Simulation summary

We ran PBEsol+D3 on tetragonal ordered KBr0.5I0.5 in P4/mmm, No. 123 and found that its bulk modulus is 17 GPa.

We ran PET-OMat-S (machine-learned potential) on A15 V3Au in Pm-3n, No. 223 and found that its bulk modulus is 177 GPa.

We ran PET-MAD-S 1.6 (machine-learned potential) on trigonal Ag2SnP2 in P-3m1, No. 164 and found that its bulk modulus is 78 GPa.

We ran GGA-PBEsol on In4AlP2Sb3 in Imm2 and found that its bulk modulus is 53 GPa.

We ran MACE-MPA-0 (machine-learned potential) on rhombohedral Ge2Si5C5Sn2 in R3m, No. 160 and found that its bulk modulus is 112 GPa.

We ran N12 on rhombohedral Nb2CuAl3 in R-3m, No. 166 and found that its bulk modulus is 163 GPa.

When orthorhombic NbMo3 in Immm, No. 71 is calculated with GGA-PBEsol, the bulk modulus is 256 GPa.

We ran SevenNet-0 (machine-learned potential) on trigonal MgTlO6Br in P312, No. 149 (constrained to the MgTlO6I lattice) and found that its bulk modulus is 93 GPa.

We ran PET-OMat-S (machine-learned potential) on rhombohedral Pt2NiGe3 in R3m, No. 160 and found that its bulk modulus is 121 GPa.

When cubic TiRuRhB in F-43m, No. 216 is calculated with r²SCAN, the bulk modulus is 265 GPa.

When tetragonal ZrNbPd12Sb2 in I4/mmm, No. 139 is calculated with r²SCAN, the bulk modulus is 175 GPa.

When rhombohedral CsBrF6 in R-3m, No. 166 is calculated with r²SCAN, the bulk modulus is 17 GPa.

When tetragonal CuNi5Mn2 in I4/mmm, No. 139 is calculated with MACE-MPA-0 (machine-learned potential), the bulk modulus is 181 GPa.

We ran EAM (force field) on tetragonal Fe9Co2Pd in P4/mmm, No. 123 and found that its bulk modulus is 181 GPa.

We ran GGA-PBEsol on tetragonal V2RhPd in P4/mmm, No. 123 and found that its bulk modulus is 238 GPa.

We ran MACE-MPA-0 (machine-learned potential) on CaAl2ZrO6 in P4/mmm and found that its bulk modulus is 189 GPa.